| Crystal | Space group | Method | Result |
|---|---|---|---|
| triclinic C22H15Cl2O6P | P1 | hybrid DFT (HSE06) | calculated least direct gap 4.63 eV; calculated band gap with spin-orbit coupling 4.61 eV |
| orthorhombic CsCuHfS3 | Cmcm | DFT (r2SCAN) | quadrupole coupling size (Cu) 3.89 MHz; highest NQR line (Cu) 1.96 MHz; field gradient Vzz (Hf) 6.13 ×10²¹ V/m²; field gradient's asymmetry (Hf) 0.29; quadrupole coupling size (Hf) 499 MHz; highest NQR line (Hf) 106 MHz |